DFT results

Within HSE06, an interstitial H atom near the interface of an Al$_2$O$_3$ layer on Si(001) (0.8 Å into the amorphous Al2O3 from interface 2, the lower (001) face of Si against Al2O3, bonded to 1 O at charge +1, bonded to 1 Si at charge -1, Fermi level at the VBM of Si, against H2 molecules) (remark: one site in one model; its depth differs with its charge; not checked against measurements) is found to have a formation energy (charge -1) of 0.52 eV.
The etch step (*O)2SiF2 + NF3(g) → (*O)SiF3 + *ONF2 (NF3 breaking the Si-O back bond) on amorphous SiO$_2$ with 4.1 × 10¹⁴ F atoms/cm² (reacting Si: initial d(Si-F) = 1.56, 1.58 Å, d(Si-O) = 1.60, 1.61 Å, 1.61 Å bond broken, 1.45 nm² supercell) was studied in r²SCAN+rVV10 (remark: one patch of a glass that a learned potential made; one site of one small amorphous model; the surface is metastable, as it has a lower form; charges from the smooth valence density), where its Bader charge of the reacting O atom at the transition state equals -1.41 e, its Bader charge of the reacting Si atom at the transition state equals 3.30 e, its Bader charge of the reacting N atom at the transition state equals 0.91 e and its Bader charge of the reacting F atom at the transition state equals -0.79 e.
Within RPBE + harmonic transition-state theory on rescaled rev-vdW-DF2 geometries and vibrations, inward diffusion of H at the Si/Ti-terminated C54-TiSi$_2$(131) surface (axes a < b < c, 1.4 H atoms/nm², from its most stable site on the surface to that up to 2.15 Å deep, no tunneling) (remark: not checked against measurements) is found to have a log10 of the rate constant in s⁻¹ (200 °C) of 4.0, a log10 of the rate constant in s⁻¹ (300 °C) of 5.6 and a log10 of the rate constant in s⁻¹ (400 °C) of 6.8.
Substitutional Ti on the Hf site adjacent to substitutional Al on the Hf site in ferroelectric orthorhombic hafnia (charge 0, spin 1/2, about C1 symmetry, nucleus: Al with 6 O at 1.88 to 2.03 Å, part of the defect, 1.88 Å from the atom with the most spin) was studied in HSE06 (remark: a lower, rearranged state exists; the electron may be partly the host's own; the isotropic part lacks core polarization), where its principal ²⁷Al hyperfine value (smallest in size) equals -28.7 MHz, its principal ²⁷Al hyperfine value (middle in size) equals -32.2 MHz and its principal ²⁷Al hyperfine value (largest in size) equals -32.4 MHz.
Within HSE06, substitutional vanadium on the Ge site in α-quartz germania (P3$_1$21) is found to have a distance from the V atom to its nearest neighbour, O (charge +1) of 1.69 Å, a displacement of the V atom from the lattice site (charge +1) of 0.00 Å, a distance from the V atom to its nearest neighbour, O (charge 0) of 1.77 Å, a displacement of the V atom from the lattice site (charge 0) of 0.02 Å, a distance from the V atom to its nearest neighbour, O (charge -1) of 1.87 Å and a displacement of the V atom from the lattice site (charge -1) of 0.06 Å.
a metal–ferroelectric–metal stack (P4mm PbZr$_{0.5}$Ti$_{0.5}$O$_3$ (001) film, NiAl (001) electrodes with Ni termination, short-circuited) (16 cation planes thick, ending in (Zr,Ti)O2 below and PbO above, ordered alloy, CsCl-type NiAl strained to fit the film, abrupt single-domain model) was studied in RPBE on r²SCAN+rVV10 geometries (remark: not checked against measurements; carriers spilled into the film in r2SCAN+rVV10, so barriers and fields reflect a pinned band edge, not the interface; such voltages were far off in lab checks, mostly with the wrong sign), where its built-in voltage (top electron barrier minus bottom, at zero displacement field) equals 0.62 V.
Within LC-ωPBE-D3(BJ)/SMD//B3LYP-D4, the aqueous oxidation of the SiH(OH)-Si back bond at an edge site of an H-capped Si10 cluster modelling silicon (100), by H$_2$O$_2$ with NH$_3$ (microsolvated by 3 additional waters, 1 M etchant with its components preassociated, oxidation via a stepwise route) (remark: this method missed its lab check) is found to have a Gibbs energy of the reactant complex relative to the separated reactants (25 °C) of 14.0 kJ/mol, a Gibbs energy of the first transition state relative to the separated reactants (Si-O forms, 25 °C) of 51.2 kJ/mol, a Gibbs energy of the intermediate relative to the separated reactants (adduct, 25 °C) of 43.9 kJ/mol, a Gibbs energy of the second transition state relative to the separated reactants (Si-O forms, Si-Si breaks, O-O breaks and H transfer, 25 °C) of 60.6 kJ/mol and a Gibbs energy of the product complex relative to the separated reactants (25 °C) of -474.1 kJ/mol.
An O atom (bonded to Mo) of intact adsorbed MoO2Cl2 on bare wurtzite ZnO(10-10) (coverage 0.75 per nm²) was studied in PBEsol ΔSCF on r²SCAN+rVV10 geometries (remark: its lab check passed, but had no case like this; partly dissociated, with a bond stretched by over 18%; at best metastable, as a reacted form is lower; less sure, as electrons probably drifted into a level that the hole pulls down), where its core-level O 1s binding energy (from the vacuum level of the adsorbate-free surface, calibrated to one measured line) equals 536.49 eV and its core-level O 1s binding-energy shift (relative to the substrate's own line) equals 0.88 eV.